{"compound": "hexagonal Hf₂NiPt₅", "space_group": "P6̄2m, hexagonal", "method": "r2SCAN", "density [g/cm³]": 18.51, "energy above competing phases [meV/atom]": 27, "cohesive energy [eV/atom]": 6.75, "states at Fermi level [per eV per atom]": 0.16}